TiMo4 in R-3m; PBEsol+SOC; DOS near E_F (about ±0.2 eV) 0.540 states/eV per atom
CdHg2S3 in No. 119; PBEsol (remark: without LO-TO splitting); highest optical phonon frequency at Γ 274 1/cm
CaSnN2 in I-42d; LDA (remark: without LO-TO splitting); highest optical phonon frequency at Γ 656 1/cm
LaNiO2 in P4/mmm; PBEsol; DOS near E_F (about ±0.4 eV) 0.326 states/eV per atom; maximum local spin moment 0.000 μ_B
Mg2Zn4TeSSe4 in No. 12; PBEsol (remark: without LO-TO splitting); highest optical phonon frequency at Γ 315 1/cm
TaZn3 in No. 187; PBEsol; computed energy gap 0.00 eV
CaCu2GaGe in No. 107; r2SCAN+D3(BJ); DOS near E_F (about ±0.2 eV) 0.385 states/eV per atom
Cs2AlH5 in No. 123; DSH; computed energy gap 4.68 eV